Calculations on PF2 adsorbed on NiAl(110) exposing both Al and Ni atoms with rev-vdW-DF2 (remark: this method missed its lab check) yield a formation energy w.r.t. HF(g) + PH3(g) + H2(g) of -1.59 eV.
Calculations on CH3CO adsorbed on Cu(111) with r2SCAN+rVV10//rev-vdW-DF2 (remark: the same calculation in rev-vdW-DF2 missed its lab check) yield a formation energy w.r.t. CH4(g) + H2O(g) + H2(g) of 2.73 eV.
Calculations on CF adsorbed on Rh(111) with rev-vdW-DF2 (remark: this method missed its lab check) yield a formation energy w.r.t. CH4(g) + HF(g) + H2(g) of 1.08 eV.
Calculations on incoming C atom adsorbed on Mo(110) with 10.7 O per nm² already on the surface (1.12 nm² surface supercell) with optB88-vdW//rev-vdW-DF2 (remark: the same calculation in rev-vdW-DF2 missed its lab check on clean surfaces; the layer has a lower arrangement that the search missed) yield a formation energy w.r.t. CH4(g) + H2(g) of 1.13 eV and a coverage-induced change in adsorption energy from the clean surface (positive if weaker) of 0.20 eV.
Calculations on CCCC adsorbed on Ir(211) with r2SCAN+rVV10//rev-vdW-DF2 (remark: the same calculation in rev-vdW-DF2 missed its lab check) yield a formation energy w.r.t. CH4(g) + H2(g) of 6.34 eV.
Calculations on O interstitial in amorphous Ga-Zn-O (Ga:Zn = 1:5) (where, in charge state 0, a peroxide bond joins an O with 1.93 and 2.08 Å bonds to Zn and an O with 1.94 and 1.98 Å bonds to Zn, EF at the conduction band bottom, referenced to half the energy of O2) with DD-PBE0 (remark: a learned potential made the glass; not checked against measurements, and a related check on crystals missed; a single hole may be bound too weakly; one site in one model; a lower form of another sort isn't counted) yield a defect formation energy, q = -1 of -0.10 eV.
With r2SCAN+rVV10//rev-vdW-DF2, we obtain for Al(CH3)2 on Al-terminated θ-CuAl2(001) with 6.8 preadsorbed CH3 per nm² (1.46 nm² surface supercell) (remark: the same calculation in rev-vdW-DF2 missed its lab check on clean surfaces; the surface itself rearranges; the layer rearranges into a higher form than its reference, and a lower one may exist) a formation energy relative to Al(s), CH4(g) and H2(g) of 1.19 eV and a coverage-induced change in adsorption energy from the clean surface (positive if weaker) of 0.44 eV.
With RPBE//rev-vdW-DF2, we obtain for CH3NCH adsorbed on Co/Si-terminated CoSi2(110) (remark: the same calculation in rev-vdW-DF2 missed its lab check) a formation energy w.r.t. CH4(g) + NH3(g) + H2(g) of 2.59 eV.